DFT results

We ran r2SCAN on CsCu2Cl2I in P2_1/m, No. 11 and found that its average bond length from Cs to its 6 closest atoms is 3.521 Å.